Simulation summary

Task: estimate the DFT (r2SCAN) result for the (0001) surface of Fe2VS4 in P-3m1.
Answer: surface energy γ 0.04 J/m^2

Q: What does DFT (r2SCAN) give for NiAl2ZrN4 in P3m1?
A: The theoretical density is 4.84 g/cm3, the energy relative to competing phases is 135 meV atom⁻¹ and the cohesive energy (E_coh) is 5.79 eV atom⁻¹.

Task: estimate the DFT (r2SCAN) result for MnCo2CuInSi in P4mm (remark: the magnetic order is undecided).
Answer: magnetic moment per atom 0.84 Bohr magnetons per atom

Task: estimate the DFT (r2SCAN) result for ordered Cd0.2Zn0.8Te in I-4m2.
Answer: shear modulus μ 22 GPa and Young's modulus 57 GPa

Q: What does DFT (r2SCAN) give for CoNiSn in P63/mmc?
A: The theoretical density is 9.47 g/cm3, the cohesive energy (E_coh) is 4.20 eV atom⁻¹ and the total DOS at the Fermi energy is 0.295 per eV per atom.

Q: What does DFT (r2SCAN) give for the (101) surface of CsAg in I41md (alternate slab termination) (remark: may be polar)?
A: The surface energy γ is 0.12 J/m^2.

Task: estimate the r2SCAN+U result for CoSnO4 in Pbcn.
Answer: volume per atom 10.7 Å^3/atom

Q: What does DFT (r2SCAN) give for the (10-10) surface of Cs7Sc4VS12 in P3m1?
A: The surface energy γ is 0.25 J/m^2.